compound & system & method & remark & result \\
\hline
bare Ge(100) p(2×2) surface with tilted dimers & N atom (in C4H13N2Si; bonded to 2 C and Si, and to Ge of the surface) of the adsorbed product of the step SiH(NMe2)3 → SiH(NMe2)2* + NMe2*, coverage 0.78 × 10¹⁴ cm⁻² & r²SCAN+rVV10 & the product may have lower forms & N-C bond distance 1.48 Å; N-Si bond distance 1.89 Å; N(adsorbate)-Ge(surface) bond distance 2.12 Å; Δz above the uppermost heavy atom of the adsorbate-free surface 1.5 Å \\
bare monoclinic HfO2(-111) & N atom (in C4H13N2Si; bonded to 2 C and Si, and to Hf of the surface; one of 2 alike) of the adsorbed product of the step SiH(NMe2)3 → SiH(NMe2)2* + NMe2*, coverage 0.76 per nm² & r²SCAN+rVV10 & the product may have lower forms & N-C bond distance 1.49 Å; N-Si bond distance 1.80 Å; N(adsorbate)-Hf(surface) bond distance 2.49 Å; Δz above the uppermost heavy atom of the adsorbate-free surface 1.3 Å \\
bare Si(100) p(2×2) surface with tilted dimers & N atom (bonded to 2 C and Hf; one of 2 alike) of intact adsorbed Hf(NEtMe)4, coverage 0.42 × 10¹⁴ cm⁻² & r²SCAN+rVV10 & - & N-C bond distance 1.46 Å; N-Hf bond distance 2.04 Å; Δz above the uppermost heavy atom of the adsorbate-free surface 3.5 Å \\
InGaZnO$_{4}$ (amorphous, 6.9 surface OH per nm²) & N atom (in C12H29N3Ta; bonded to 2 C and Ta) of the adsorbed product of the step O-H* + Ta(NtBu)(NEt2)3 → O-Ta(NtBu)(NEt2)2* + HNEt2, coverage 0.86 × 10¹⁴ cm⁻² & r²SCAN+rVV10 & one small patch, and a learned potential made the glass; the surface is metastable, as it has a lower form; the product may have lower forms & N-C bond distance 1.46 Å; N-Ta bond distance 2.00 Å; Δz above the uppermost heavy atom of the adsorbate-free surface 1.8 Å \\